Calculated properties

crystal & symmetry & method & average Mn-site bond length (4 nearest neighbors) [Å] \\
\hline
Mn3AsCl2Br & Pm & DFT (PBEsol) & 2.466 \\